Calculated properties

* Ti2NbMo (space group Cmcm): DFT-r2SCAN unscreened plasma energy of free electrons 5.29 eV, least unscreened plasma energy over polarisations 4.77 eV, lowest plasmon 10.44 eV, plasmonic quality −ε1/ε2 at 633 nm 0.32, sunlight absorbed by an opaque piece 34 %, daylight through a 10 nm film 23 %